Simulation summary

1. gaseous titanium tetraiodide (TiI4), I atom (bonded to Ti; one of 4 alike), isolated molecule: r²SCAN ΔSCF on r²SCAN+rVV10 geometries core-level I 3d5/2 binding energy (from the vacuum level, calibrated to one measured line) 626.15 eV, core-level I 3d5/2 binding-energy shift (relative to I bonded to H in gaseous HI) -1.41 eV, initial-state part of the I 3d5/2 shift (relative to I bonded to H in gaseous HI) 0.05 eV, final-state (screening) part of the I 3d5/2 shift (relative to I bonded to H in gaseous HI) -1.46 eV
2. gaseous iodomethane (CH3I), I atom (bonded to C), isolated molecule: RPBE ΔSCF on r²SCAN+rVV10 geometries core-level I 3d5/2 binding energy (from the vacuum level, calibrated to one measured line) 626.71 eV, core-level I 3d5/2 binding-energy shift (relative to I bonded to H in gaseous HI) -0.85 eV
3. uncovered (111) face of copper, I atom (bonded to 3 Cu of the surface; one of 4 alike) of reacted GeI4 (split into GeI (on Cu) and 3 × I (on Cu)), surface coverage 1.14 nm⁻²: PBEsol ΔSCF on r²SCAN+rVV10 geometries (remark: its lab check passed, but had no case like this; other products may be lower) core-level I 3d5/2 binding energy (from the Fermi level, calibrated to one measured line) 619.39 eV
4. uncovered (111) face of iridium, I atom (bonded to 3 Ir of the surface; one of 2 alike) of reacted SiH2I2 (split into SiH (on Ir), H (on Ir) and 2 × I (on Ir)), surface coverage 0.98 nm⁻²: PBEsol ΔSCF on r²SCAN+rVV10 geometries (remark: its lab check passed, but had no case like this; other products may be lower) core-level I 3d5/2 binding energy (from the Fermi level, calibrated to one measured line) 619.94 eV
5. clean (110)-oriented RuAl surface, I atom (bonded to H, and to 2 Ru of the surface) of intact adsorbed HI, surface coverage 1.00 nm⁻²: PBEsol ΔSCF on r²SCAN+rVV10 geometries (remark: its lab check passed, but had no case like this; at best metastable, as a reacted form is lower) core-level I 3d5/2 binding energy (from the Fermi level, calibrated to one measured line) 620.96 eV
6. fluorinated ($\bar{1}$11) surface of monoclinic HfO$_{2}$ with 18.3 F atoms per nm², I atom (in HfI3; bonded to Hf; one of 3 alike) of reacted HfI4 (split into HfI3 (on F) and I (on Hf)), surface coverage 0.76 nm⁻²: r²SCAN ΔSCF on r²SCAN+rVV10 geometries (remark: its lab check passed, but had no case like this; the surface is metastable, as it has a lower form; other products may be lower) core-level I 3d5/2 binding energy (from the vacuum level of the adsorbate-free surface, calibrated to one measured line) 625.09 eV
7. bare NiSi(010), in the setting Pnma, whose b is the shortest axis, I atom (bonded to Si of the surface) of intact adsorbed SiH2I2, coverage 0.89 per nm²: r²SCAN ΔSCF on r²SCAN+rVV10 geometries (remark: its lab check passed, but had no case like this; the thin slab distorts; the surface is metastable, as it has a lower form; partly dissociated, with a bond stretched by over 18%; at best metastable, as a reacted form is lower) core-level I 3d5/2 binding energy (from the Fermi level, calibrated to one measured line) 619.66 eV
8. a-SiO$_{2}$ functionalized with OH at 4.1 groups/nm², I atom (in HfI2; bonded to Hf; one of 2 alike) of the adsorbed product of the step O-H* + O-HfI3* → (O)2HfI2* + HI (earlier: HfI4 binds at O-H and loses I as HI), surface coverage 0.69 nm⁻²: PBEsol ΔSCF on r²SCAN+rVV10 geometries (remark: its lab check passed, but had no case like this; one small patch, and a learned potential made the glass; the surface is metastable, as it has a lower form; the product may have lower forms) core-level I 3d5/2 binding energy (from the vacuum level of the adsorbate-free surface, calibrated to one measured line) 625.82 eV